Simulation summary

## zincite (zinc oxide), Ag–Li complex (Ag_Zn–Li_Zn), charge -1, spin 1/2, about Cs symmetry, nucleus: O with 2 Zn at 1.92 Å, 1 Ag at 2.02 Å and 1 Li at 2.09 Å, 2.02 Å from the atom with the most spin
PBEsol on HSE06 geometries results
¹⁷O A_iso: -10.6 MHz
anisotropic ¹⁷O hyperfine coupling constant b (A∥ = a + 2b): -31.1 MHz
nuclear quadrupole coupling constant of ¹⁷O: -3.38 MHz
Voronoi atomic spin population ρ: 0.198 electrons

## a Ge dangling bond (backed by two Ge and one O) near the interface of GeO2 on Ge(001), 0.9 Å into the Ge from interface 1, total charge 0, reaction: Ge• + HF → Ge-F + H
DFT-r2SCAN results
remark: one path at one site in one model; an end point may not be fully relaxed; not checked against measurements
energy of the separated products relative to the separated reactants: 1.31 eV

## β-Si3N4(0001) with NH2 and NH coverages of 6.0 and 6.0 nm⁻², band of the scissor of NH2 bonded to Si (one mode per cell) at the reacting site before the step N-HfCl2(NH2)* + NH3 → N-HfCl(NH2)2* + HCl (earlier: HfCl4 binds at N-H and loses Cl as HCl, then NH3 replaces the grafted group's Cl with NH2, releasing HCl), cell area 1.5 nm²
r2SCAN+rVV10 results
remark: such values missed their lab check in r2SCAN+rVV10
harmonic vibrational frequency: 1598 1/cm
harmonic wavenumber after deuteration (H → D): 1185 1/cm

## amorphous HfO2 with a surface OH concentration of 6.7 per nm², reaction O-H* + ZrCp(NMe2)3 → O-Zr(C5H5)(NMe2)2* + HNMe2 (first ligand exchange), 1.19 nm² surface cell
RPBE//r2SCAN+rVV10 results
remark: r2SCAN+rVV10 missed its lab check on barriers; a barrierless path may exist; one patch of a glass that a learned potential made; other bonds change too; the path ends above the lowest product, and the step's own rise may be far lower
overall kinetic barrier for reaction and desorption (largest cumulative climb between any state and a later one): 0.93 eV